[HSE06 on r2SCAN+rVV10 geometries] freestanding ZrO2 membrane with (110) faces and 3 cation layers, derived from the polar oIII polymorph (Pca2_1), polar axis along c, clean surfaces (remark: not checked against measurements; the film left that phase as it relaxed, and what it became depends on the search; the k-mesh can miss a band edge): ionisation energy (mean of both faces) = 7.70 eV, electron affinity (mean of both faces) = 2.78 eV, calculated band gap (counting any surface states) = 4.92 eV
[HSE06 on r2SCAN+rVV10 geometries] a free-standing (010) film of 6 cation layers cut from monoclinic (P21/c) Hf0.5Zr0.5O2, Hf and Zr in alternate planes, at -1.5% biaxial strain, bare (remark: not checked against measurements; the k-mesh can miss a band edge): ionisation energy (face with the higher vacuum level) = 9.14 eV, ionisation energy (face with the lower vacuum level) = 9.11 eV, electron affinity (face with the higher vacuum level) = 3.87 eV, electron affinity (face with the lower vacuum level) = 3.84 eV, calculated band gap (counting any surface states) = 5.27 eV
[HSE06 on r2SCAN+rVV10 geometries] freestanding HfO2 membrane with (100) faces and 6 cation layers, derived from the polar oIII polymorph (Pca2_1), polar axis along c, clean surfaces (remark: not checked against measurements; the k-mesh can miss a band edge): ionisation energy (mean of both faces) = 8.39 eV, electron affinity (mean of both faces) = 2.97 eV, calculated band gap (counting any surface states) = 5.42 eV
[r2SCAN+rVV10] free-standing (0001)-cut membrane of corundum-structured Al2O3 (R-3c) comprising 8 cationic layers, Miller indices referred to a 4.8 × 4.8 × 13.0 Å cell, 2 H2O adsorbed per 20 Å² surface cell on each side (remark: the same calculation in HSE06 missed its lab check; some molecules are loosely bound and turn easily; sensitive to the arrangement of H; the k-mesh can miss a band edge): ionisation energy (from the bulk band edge, mean of both faces) = 7.37 eV